Simulation summary

At the r2SCANh level, ZnBeSe2 [P-4m2, No. 115] shows a magnetic moment per atom of 0.00 μB per atom.
According to the RPA on formation and cohesion (on PBEsol's orbitals), MgCoSi [Pnma, No. 62] has a cohesive energy E_coh from ACFDT-RPA of 3.68 eV per atom.